Computed values

r2SCAN run on Mo3V13 (Amm2) finished: nearest neighbours (V–V) = 2.56 Å, nearest neighbours (V–Mo) = 2.59 Å
r2SCAN run on GeNiRu (Cm) finished: resistivity times mean free path along worst axis = 20.3 ×10⁻¹⁶ Ω m²
r2SCAN run on Ca2Al2SiO7 (P-421m) finished: energy above hull = 23 meV/atom, cohesive energy = 6.29 eV/atom, density = 3.07 g/cm³ [expt.: density 3.0387 g/cm³ (melilite, 298 K, X-ray density)]
r2SCAN run on C19Er10Ru10 (Cm) finished: permittivity at 633 nm (ε1) = 12, permittivity at 633 nm (ε2) = 13
r2SCAN run on Sc4GeSeS2 (P2/m) finished: plasma frequency = 4.10 eV, rms Fermi velocity = 5.83 ×10⁵ m/s, resistivity times mean free path = 17.8 ×10⁻¹⁶ Ω m², lowest plasma frequency = 3.66 eV, highest plasma frequency = 4.47 eV, resistivity times mean free path along best axis = 15.9 ×10⁻¹⁶ Ω m²
r2SCAN run on Mg2Ru5GeB2 (P4/mbm) finished: formation energy = -0.27 eV per atom
r2SCAN run on CSnY3 (Pm-3m) finished: interband ε2 (0.5 eV) = 0.15, interband ε2 (0.75 eV) = 3.3, interband ε2 (1 eV) = 13, interband ε2 (1.25 eV) = 18, interband ε2 (1.5 eV) = 19, interband ε2 (2 eV) = 16
r2SCAN run on Ca4Ir2Zn3 (C2/m) finished: nearest neighbours (Ir–Zn) = 2.52 Å, nearest neighbours (Ca–Ir) = 2.82 Å